formula  system  method  remark  result
HBr on the bare molybdenum (110) surface  coverage 0.89 per nm², intact  r2SCAN+rVV10  at best metastable, as a reacted form is lower in r2SCAN+rVV10  net Bader charge on the adsorbate -0.09 e; work function change on adsorption -0.50 eV
RuO(OH)/Ru(0001) adsorption system  -  rev-vdW-DF2  -  net Bader charge on the adsorbate -0.67 e; work function change on adsorption (one adsorbate per 1.02 nm²) -0.20 eV; highest harmonic wavenumber of the adsorbate 3588 cm-1
HfCp(NMe2)3 adsorbed on α-cristobalite SiO2(101) with 4.9 Si-CH3 per nm²  coverage 0.61 per nm², intact  r2SCAN+rVV10  -  net Bader charge on the adsorbate 0.02 e; vacuum level shift on adsorption -0.01 eV